According to PBE, monoclinic BiCs2NaO4 in P21/m has a ΔE_f of -1.26 eV/atom.
According to PBE, orthorhombic palladium(IV) oxide in Pnnm has a ΔE_f of -0.34 eV/atom.